Computed values

When TaB (Cmcm) is measured, the work function is 2.89 eV. The (0 0 1) surface plane of cubic tantalum monoboride [Fm-3m] (slab thickness = 11.5 Å) was studied in GGA-PBE, where its work function equals 4.9 eV. The (1 1 0) surface plane of cubic CsF<sub>6</sub>KSi [F-43m] (slab thickness = 6.1 Å) was studied in GGA-PBEsol, where its electron affinity equals 1.2 eV. A neutral C-site vacancy (site 3 of 6) in trigonal C<sub>2</sub>SiZr [P3m1] (vs. pure elements, 36 atoms/cell) was studied in RPBE (remark: doubtful: it includes the strain energy of another functional's geometry), where its defect formation energy equals 1.7 eV. In experiments on TiO2 (phase not stated), the ionisation energy is 7.3 eV. The (0 1 0) surface plane of brookite titania (slab thickness = 4.6 Å) was studied in LDA, where its ionization energy equals 8.4 eV.